{"compound": "4H-SiC", "space_group": "P6₃mc", "system": "P on the Si site adjacent to O at an interstitial site, 4H polytype, charge +1, on the Si site with 4 C at 1.88 to 1.89 Å and the C site with 4 Si at 1.88 to 1.90 Å, atom: P with 4 C at 1.78 to 1.82 Å, part of the defect", "method": "r2SCAN ΔSCF", "remark": "such values missed their lab check, which had only other elements", "P 2p core-level binding energy shift relative to substitutional P on the Si site in charge state +1 [eV]": -0.19, "initial-state contribution to the P 2p core-level shift relative to substitutional P on the Si site in charge state +1 [eV]": -0.21, "P 2p XPS shift due to final-state effects (referenced to phosphorus substituting for silicon in the +1 charge state) [eV]": 0.02}
{"compound": "zinc blende InP", "space_group": "F4̄3m", "system": "P-site vacancy, charge -1, atom: P with 4 In at 2.55 to 2.59 Å, 4.2 Å from the defect", "method": "r2SCAN ΔSCF", "remark": "such values missed their lab check, which had only other elements; one k-point can split like atoms by about 0.3 eV", "P 2p core-level shift relative to the perfect crystal [eV]": -0.41, "initial-state P 2p binding-energy shift with respect to the pristine crystal [eV]": -0.35, "final-state contribution to the P 2p core-level shift relative to the perfect crystal [eV]": -0.06}
{"compound": "wurtzite GaN", "space_group": "P63mc", "system": "P on N's site next to a vacancy of N, charge +3, atom: P with 4 Ga at 2.17 to 2.25 Å, part of the defect", "method": "r2SCAN ΔSCF", "remark": "such values missed their lab check, which had only other elements", "P 2p core-level binding energy shift relative to substitutional P on the Ga site in charge state +2 [eV]": -4.67, "initial-state contribution to the P 2p core-level shift relative to substitutional P on the Ga site in charge state +2 [eV]": -4.07, "P 2p XPS shift due to final-state effects (referenced to phosphorus substituting for gallium in the +2 charge state) [eV]": -0.60}